formula  space group  system  method  result
Ru3Ir  P-6m2  (11-20) surface, 5.4 Å film  vdW-DF-cx  work function 4.41 eV
monoclinic CuScSSe  C2/m  -  LDA  mean electron effective mass 0.89 electron masses
triclinic AuSc₃O₆  P-1  (1 0 0) slab, 6.4 Å film  N12-SX  electron affinity 2.64 eV
Y6AsPSb4  Cmmm  -  r2SCAN  mean distance from As to its 6 nearest neighbours 2.988 Å